DFT results

An O atom (neighbours Ga at 1.92 Å (which has 5 O), In at 2.08 Å (4 O), In at 2.10 Å (4 O); 2.61 Å from the defect) at interstitial H (charge -1; as H on metal; nearest metals Zn at 1.6 Å, In at 2.1 Å, Zn at 2.1 Å, Ga at 3.0 Å and In at 3.2 Å) in low-density a-InGaZnO4 (ρ = 4.75 g/cm³) was studied in LAK on r2SCAN geometries (remark: such values missed their lab check; a learned potential made the glass; usually not the lowest form at this charge), where its C_Q(¹⁷O) equals 4.80 MHz and its η (EFG) equals 0.10.